DFT results

Compound	Space group	System	Theory	Result
antiferrodistortive SrTiO₃	-	(001)-plane biaxial strain: -0.75%	DFT (PBEsol)	ε_zz (z normal to the (001) plane) 0.541 %
BC₂N	Pmm2, #25	+1.5% [010] uniaxial strain	DFT (PBE)	cell volume per atom 6.0 Å^3/atom